## bare TiN(100), reaction RuO4 → RuO3* + O* at a full inhibitor layer of octylphosphonic acid (bound by OctPO3H2 → PC8H18O3* + ½ H2; 5.0 per nm²), 1.78 nm² cell, gas at 10 Pa
transition-state theory on r2SCAN+rVV10 results
remark: not checked against measurements; a lower path may exist; from a constrained structure, not a true saddle; its electronic state is in doubt; other bonds change too; the top is only an upper limit; the top may be a constrained point on the way into the layer; with estimated vibrations
log10 of the prefactor of the reaction from the adsorbed state in s⁻¹ (250 °C): 13.5

## amorphous HfO₂ surface bearing 6.7 OH groups per nm², reaction O-H* + HfCl4 → O-HfCl3* + HCl at a full inhibitor layer of p-toluidine (bound by toluidine + OH* → C7H8N* + H2O; 4.2 per nm²), 1.19 nm² cell
r2SCAN+rVV10 results
remark: not checked against measurements; one patch of a glass that a learned potential made; other bonds change too
reaction energy (from the separated reactants to the adsorbed products): 0.33 eV
reaction energy (from the separated reactants to the separated products): 0.72 eV

## Ru (0001), bare, tricarbonyl(trimethylenemethane)ruthenium adsorbed on a full inhibitor layer of diethyl sulfide (bound by Et2S → C2H5S* + C2H5*; 2.5 per nm²), 1.57 nm² cell
r2SCAN+rVV10 results
remark: not checked against measurements
molecular adsorption energy (negative if bound): -0.68 eV

## uncovered cubic TaN(100) in a distorted form, MoO2Cl2 adsorbed on a full inhibitor layer of bis(dimethylamino)dimethylsilane (bound by SiMe2(NMe2)2 → SiC4H12N* + C2H6N*; 1.3 per nm²), less one molecule per cell,, 1.54 nm² cell
r2SCAN+rVV10 results
remark: not checked against measurements; its electronic state is in doubt; the ideal slab's distortion is peculiar to this cell
molecular adsorption energy (negative if bound): -6.79 eV

## OH/H₂O-terminated GaN(0001), with OH on 3/4 and H₂O on 1/4 of the topmost Ga atoms, MoO2Cl2 adsorbed, 1.05 nm² cell
transition-state theory on ωB97M-V//r2SCAN+rVV10 results
remark: not checked against measurements; includes a rearrangement of the surface; the polar slab has an unscreened field; the slab has a lower form
Arrhenius activation energy of molecular desorption (250 °C): 1.41 eV
log10 of the rate constant of molecular desorption in s⁻¹ (150 °C): 2.8
log10 of the rate constant of molecular desorption in s⁻¹ (250 °C): 6.1
log10 of the rate constant of molecular desorption in s⁻¹ (350 °C): 8.2
log10 of the rate constant of molecular desorption in s⁻¹ (450 °C): 9.8

## amorphous SiO2 with 4.1 OH per nm², reaction O-H* + Ir(MeCp)(chd) → O-Ir(MeCp)(chd·H)* (Ir(MeCp)(chd) = (1,3-cyclohexadiene)(methylcyclopentadienyl)iridium) at a full inhibitor layer of (dimethylamino)trimethylsilane (bound by SiMe3(NMe2) + H* → SiC3H9* + C2H7N; 2.8 per nm²), 1.45 nm² cell, gas at 10 Pa
transition-state theory on HSE06-D3(BJ)//r2SCAN+rVV10 results
remark: not checked against measurements; from a constrained structure, not a true saddle; one patch of a glass that a learned potential made; the final products' energy is unknown; the slab has a lower form; with estimated vibrations
log10 of the net rate per site in s⁻¹, ignoring competing reactions (150 °C): -61.9
log10 of the net rate per site in s⁻¹, ignoring competing reactions (250 °C): -50.4
log10 of the net rate per site in s⁻¹, ignoring competing reactions (350 °C): -42.6

## amorphous Al2O3 with 7.2 OH per nm², MoOF4 adsorbed on a full inhibitor layer of acetylacetone (enol) (bound by Hacac + OH* → C5H7O2* + H2O; 3.6 per nm²), 1.11 nm² cell
HSE06-D3(BJ)//r2SCAN+rVV10 results
remark: not checked against measurements; one patch of a glass that a learned potential made; the slab has a lower form
molecular adsorption energy (negative if bound): -0.62 eV

## bare C54-TiSi2(001), reaction Ru(PhEt)(Et-chd) → C16H21Ru* + H* (by C-H scission, with further changes of bonds; Ru(PhEt)(Et-chd) = (1-ethyl-1,4-cyclohexadiene)(ethylbenzene)ruthenium), 1.57 nm² cell
RPBE//r2SCAN+rVV10 results
remark: r2SCAN+rVV10 missed its lab check on barriers; a lower path may exist; crowded by its periodic images; other bonds change too; the slab has a lower form
transition-state energy (relative to the separated reactants): 0.00 eV

## W (110), bare, tetrakis(dimethylamido)hafnium adsorbed on a full inhibitor layer of butyltrihydroxysilane (bound by Si(nBu)(OH)3 → SiC4H11O3* + ½ H2; 5.4 per nm²), less one molecule per cell,, 1.48 nm² cell
r2SCAN+rVV10 results
remark: the reference layer relaxed to a lower form
shortest distance from the molecule's Hf to an inhibitor's H: 3.42 Å
height of the precursor's Hf above the undisturbed layer's top heavy atom: 3.2 Å
net Bader charge of the adsorbed molecule: 0.02 e

## Cu (111), bare, reaction AlH3(NMe3) → AlH3* + NMe3* (AlH3(NMe3) = trihydrido(trimethylamine)aluminium) at a full inhibitor layer of butanethiol (bound by BuSH → C4H9S* + ½ H2; 6.1 per nm²), 1.48 nm² cell, gas at 10 Pa
transition-state theory on optB88-vdW//r2SCAN+rVV10 results
remark: not checked against measurements; a higher saddle may lie on the way; an unconfirmed saddle; includes a rearrangement of the surface; other bonds change too; the inhibitors move aside, over an unknown barrier; with estimated vibrations
Arrhenius activation energy of the reaction from the adsorbed state (250 °C): 2.43 eV
log10 of the rate constant of the reaction from the adsorbed state in s⁻¹ (250 °C): -11.1
log10 of the reverse rate constant in s⁻¹ (250 °C): -10.4
log10 of the reaction probability per collision (250 °C): -24.8

## Mo (110), bare, reaction CHO2* + H2 → HCOOH + H* at a full inhibitor layer of HCOOH (bound by HCOOH → CHO2* + ½ H2; 7.2 per nm²), 1.54 nm² cell, gas at 10 Pa
transition-state theory on r2SCAN+rVV10 results
remark: this method missed its lab check on layers' densities and losses; a lower path may exist; the saddle may be that of another motion
log10 of the net rate per site in s⁻¹, ignoring competing reactions (150 °C): -14.5
log10 of the net rate per site in s⁻¹, ignoring competing reactions (250 °C): -11.0
log10 of the net rate per site in s⁻¹, ignoring competing reactions (350 °C): -8.7
log10 of the net rate per site in s⁻¹, ignoring competing reactions (450 °C): -7.1

## bare Ru(101̄0) against SiOCH (modelled by methylated amorphous SiO₂ with 2.8 Si-CH₃ and 1.4 OH per nm²), initial uptake of bis(ethylcyclopentadienyl)ruthenium with no inhibitor, precursor at 10 Pa
transition-state theory on r2SCAN+rVV10 (no better than guessing on published processes) results
remark: this method missed its lab check on sticking probabilities; first steps on ideal surfaces, not a film's selectivity; one patch of a glass that a learned potential made; the limits are for a further step that takes 1 s or no time; the slab may have a lower form; this approach missed its lab check on selectivity; uptake on Ru(10-10) may be too high; uptake on SiOCH may be too high
lower limit of log10 of the uptake rate on Ru(10-10) over that on SiOCH (150 °C): 18.8
upper limit of log10 of the uptake rate on Ru(10-10) over that on SiOCH (150 °C): 22.8

## hydroxylated monoclinic ZrO2(-111), with 4.5 bridging OH per nm², carrying the product of O-H* + Ru(EtCp)(NC4H4) → O-Ru(EtCp)* + pyrrole, reaction Ru(EtCp)* + H2 → RuH* + EtCpH, 1.33 nm² cell
r2SCAN+rVV10 results
remark: not checked against measurements; the precursor's own reaction is doubtful
reaction energy (from the separated reactants to the separated products): 3.20 eV

## Si(100)-(2×1):NH₂,H (one pair per dimer, NH₂ confined to one side of the dimer row), reaction N-H* + MoOCl4 → N-MoOCl3* + HCl, 1.18 nm² cell, gas at 10 Pa
transition-state theory on rev-vdW-DF2//r2SCAN+rVV10 results
remark: not checked against measurements; the adsorbed by-product has given its proton to another atom
Arrhenius activation energy of desorption of the gaseous product (250 °C): 1.03 eV
log10 of the rate constant of desorption of the gaseous product in s⁻¹ (250 °C): 7.1

## AlN(0001), with NH2 on three in four of the top Al atoms and NH3 on the rest, carrying the product of Ru(PhEt)(Et-chd) → Ru(PhEt)* + Et-chd, H2 adsorbed, 1.00 nm² cell, gas at 10 Pa
transition-state theory on HSE06-D3(BJ)//r2SCAN+rVV10 results
remark: not checked against measurements; includes a rearrangement of the surface; the polar slab has an unscreened field; the precursor's own reaction is doubtful
log10 of the equilibrium fractional coverage by the intact molecule, ignoring reactions (250 °C): -7.8

## NH₂/OH/NH-terminated amorphous Si₂N₂O (1.7, 3.4 and 3.4 groups/nm², respectively), reaction O-H* + Ru(PhEt)(Et-chd) → O-Ru(Et-chd)(PhEt·H)* (Ru(PhEt)(Et-chd) = (1-ethyl-1,4-cyclohexadiene)(ethylbenzene)ruthenium), 1.18 nm² cell
r2SCAN+rVV10 results
remark: not checked against measurements; its edge-sharing tetrahedra may be unusually reactive; one patch of a glass that a learned potential made; the slab has a lower form
reaction energy (from the separated reactants to the adsorbed products, with the surface annealed): 0.04 eV

## β-Si3N4(0001) with 6.0 OH and 6.0 NH per nm², carrying the product of O-H* + Mo(MeCp)(CO)2(NO) → O-Mo(CO)2(NO)* + MeCpH, reaction Mo(CO)2(NO)* + H2 → Mo(CO)(NO)(H2)* + CO, 1.50 nm² cell, gas at 10 Pa
transition-state theory on optB88-vdW//r2SCAN+rVV10 results
remark: not checked against measurements; the precursor's own reaction is doubtful; the slab has a lower form
log10 of the rate constant of desorption of the gaseous product in s⁻¹ (250 °C): 12.9